DFT results

Compound & Symmetry & Case & Theory & Result & experimental value \\
\hline
rhombohedral In$_3$ScS$_6$ & R$\bar{3}$, no. 148 & - & M06 & computed band gap 2.5 eV & - \\
orthorhombic MgSiN2 & Pna21 & +1.6% uniaxial strain along [001], other dimensions held & hybrid DFT (HSE06) & computed band gap 5.5 eV & unstrained MgSiN2 (Pna21): band gap 5.6 eV (X-ray emission and absorption) \\
AuCu2Ag & P4/mmm & - & DFT (r2SCAN) & lowest zone-center optical phonon frequency (negative if imaginary) 97.14 1/cm & - \\
hexagonal In$_8$Co & P$\bar{6}$2m, no. 189 & under biaxial strain of +1.5% in the (0001) plane, other dimensions fixed & DFT (PBEsol) & computed band gap 0.0 eV & - \\